Computed values

formula & symmetry & theory & result \\
\hline
orthorhombic Mg$_2$HfZr$_4$ & Cmmm & r2SCAN meta-GGA & magnitude of the Hf quadrupole coupling constant 175 MHz; highest pure quadrupole resonance frequency of hafnium 37.4 MHz \\
Pt$_2$EuLaGe$_4$ & Amm2 & r2SCAN meta-GGA & magnitude of the Eu quadrupole coupling constant 93.2 MHz; highest pure quadrupole resonance frequency of europium 27.3 MHz \\
tetragonal Ti$_2$Co$_2$Au & P4/mbm & r2SCAN meta-GGA & magnitude of the Co quadrupole coupling constant 53.8 MHz; highest pure quadrupole resonance frequency of cobalt 11.5 MHz \\
monoclinic AuInBi & C2/m & r2SCAN+rVV10 & magnitude of the Bi quadrupole coupling constant 70.8 MHz; highest pure quadrupole resonance frequency of bismuth 11.8 MHz \\
tetragonal Hf$_2$Zn & I4/mmm & r2SCAN meta-GGA & magnitude of the Zn quadrupole coupling constant 3.61 MHz; highest pure quadrupole resonance frequency of zinc 1.08 MHz \\
tetragonal Ba$_2$MnPd$_4$As$_3$ & P$\bar{4}$m2 & r2SCAN meta-GGA & magnitude of the Mn quadrupole coupling constant 32.6 MHz; highest pure quadrupole resonance frequency of manganese 9.77 MHz \\
SrLa2Mn3O9 & P-3c1 & r2SCAN+U & magnitude of the La quadrupole coupling constant 16.7 MHz; highest pure quadrupole resonance frequency of lanthanum 3.58 MHz \\
tetragonal Ba$_2$ZnGa$_4$Si$_3$ & P$\bar{4}$m2 & r2SCAN meta-GGA & magnitude of the Zn quadrupole coupling constant 11.1 MHz; highest pure quadrupole resonance frequency of zinc 3.34 MHz \\
ThCoBN & P4/nmm & r2SCAN meta-GGA & magnitude of the Co quadrupole coupling constant 3.53 MHz; highest pure quadrupole resonance frequency of cobalt 0.755 MHz; principal EFG component V$_{zz}$ at the B site -0.42 ×10²¹ V/m²; asymmetry parameter of the electric field gradient at B 0.00; magnitude of the B quadrupole coupling constant 0.408 MHz; highest pure quadrupole resonance frequency of boron 0.204 MHz \\
orthorhombic Rb$_2$CuCl$_4$ & Cmce & r2SCAN+U+rVV10 & magnitude of the Cu quadrupole coupling constant 70.4 MHz; highest pure quadrupole resonance frequency of copper 35.2 MHz \\
TiTaFe2 & P4/mmm & r2SCAN meta-GGA & magnitude of the Ta quadrupole coupling constant 178 MHz; highest pure quadrupole resonance frequency of tantalum 38.2 MHz; principal EFG component V$_{zz}$ at the Fe site 0.09 ×10²¹ V/m²; asymmetry parameter of the electric field gradient at Fe 0.00 \\
BaNiP & P21/c & r2SCAN meta-GGA & magnitude of the Ni quadrupole coupling constant 13.6 MHz; highest pure quadrupole resonance frequency of nickel 6.87 MHz; principal EFG component V$_{zz}$ at the P site 2.46 ×10²¹ V/m²; asymmetry parameter of the electric field gradient at P 0.64 \\
triclinic C$_9$H$_{24}$CoNP$_2$S & P$\bar{1}$ & r2SCAN+rVV10 & magnitude of the Co quadrupole coupling constant 48.2 MHz; highest pure quadrupole resonance frequency of cobalt 9.96 MHz; principal EFG component V$_{zz}$ at the S site 22.1 ×10²¹ V/m²; asymmetry parameter of the electric field gradient at S 0.42; magnitude of the S quadrupole coupling constant 37.0 MHz; highest pure quadrupole resonance frequency of sulfur 19.0 MHz \\
C16H16BrNO & P21 & r2SCAN+rVV10 & magnitude of the N quadrupole coupling constant 3.22 MHz; highest pure quadrupole resonance frequency of nitrogen 2.74 MHz; principal EFG component V$_{zz}$ at the Br site 74.9 ×10²¹ V/m²; asymmetry parameter of the electric field gradient at Br 0.08; magnitude of the Br quadrupole coupling constant 559 MHz; highest pure quadrupole resonance frequency of bromine 280 MHz \\
orthorhombic BaMnO$_2$Se & Cmcm & r2SCAN meta-GGA & magnitude of the Mn quadrupole coupling constant 85.8 MHz; highest pure quadrupole resonance frequency of manganese 25.7 MHz; principal EFG component V$_{zz}$ at the O site -4.21 ×10²¹ V/m²; asymmetry parameter of the electric field gradient at O 0.49; magnitude of the O quadrupole coupling constant 2.61 MHz; highest pure quadrupole resonance frequency of oxygen 0.750 MHz \\
monoclinic LiLa$_2$WO$_6$ & P2$_1$/c & r2SCAN+U & magnitude of the La quadrupole coupling constant 56.2 MHz; highest pure quadrupole resonance frequency of lanthanum 11.8 MHz; principal EFG component V$_{zz}$ at the W site -26.9 ×10²¹ V/m²; asymmetry parameter of the electric field gradient at W 0.10 \\